## Ge2O8SiSn [Pm, No. 6]
rigid-ion Morse (force field) results
maximum zone-centre vibrational frequency of the computational cell: 956.9 cm-1

## Li2NaAgS2 [P-4m2]
SevenNet-0 (machine-learned potential) results
maximum zone-centre vibrational frequency of the computational cell: 304.6 cm-1
energy of mixing ΔE_mix (reference states: LiAgS and LiNaS, both in space group F-43m): -11.23 meV/atom

## FeLi2MnO8V2 [C2/m, No. 12]
r²SCAN results
maximum zone-centre vibrational frequency of the computational cell: 851.5 cm-1
largest atomic spin magnetic moment: 4.046 μ_B
energy of mixing ΔE_mix (reference states: LiMnVO4 and LiFeVO4, both in space group Cmcm): -2.727 meV/atom

## Al2InGaTe4 [I222]
PET-MAD-S 1.6 (machine-learned potential) results
maximum zone-centre vibrational frequency of the computational cell: 325.1 cm-1

## C4GaInMg2Sc2 [I-42m, No. 121]
PET-OMat-S (machine-learned potential) results
maximum zone-centre vibrational frequency of the computational cell: 556.5 cm-1

## AlB3P4 [P-43m, No. 215]
PBEsol+D3 results
maximum zone-centre vibrational frequency of the computational cell: 717.5 cm-1
energy of mixing ΔE_mix (reference states: BP and AlP, both in space group F-43m): 247.0 meV/atom

## Cs3FS [Pm-3m, No. 221]
SevenNet-0+D3(BJ) (machine-learned potential) results
maximum zone-centre vibrational frequency of the computational cell: 252.4 cm-1

## GeSn [P63mc, No. 186]
PET-OMat-S (machine-learned potential) results
maximum zone-centre vibrational frequency of the computational cell: 219.9 cm-1